* Ga₄AlAs₅ in Imm2, No. 44: PBE+D3 electron effective mass 0.04 m_e